Compound  Symmetry  Method  Volume [Å³/atom]
orthorhombic HgCd2PbSe4  Fmm2  PET-OMat-S (machine-learned potential)  32.6